DFT results

1. adsorbed AsH3 on bare amorphous InGaZnO4, molecular adsorption, coverage 0.86 nm⁻²: r2SCAN+rVV10 (remark: one small patch, and a learned potential made the glass) shortest bond from adsorbate As to surface Zn 2.49 Å, largest change in As-H bond length on adsorption -0.023 Å